Calculated properties

With r2SCAN+U, we obtain for Sr2MnO4 in I4/mmm a density of 5.45 g/cm³ and an energy above competing phases of -6 meV/atom.
With DFT-r2SCAN, we obtain for ScHf3 in P63/mmc (no spin) a density of 10.69 g/cm³, a cohesive energy of 5.82 eV/atom and a states at Fermi level of 0.622 per eV per atom.
Calculations on Ca3 P3 Pd2 in Cmcm, orthorhombic with DFT-r2SCAN yield a density of 4.39 g/cm³, an energy above competing phases of 17 meV/atom, a cohesive energy of 4.23 eV/atom and a states at Fermi level of 0.30 per eV per atom.
With DFT-r2SCAN, we obtain for Ba2MgOsO6 in Fm-3m a density of 7.38 g/cm³, an energy above competing phases of -47 meV/atom, a cohesive energy of 5.56 eV/atom and a states at Fermi level of 0.47 per eV per atom.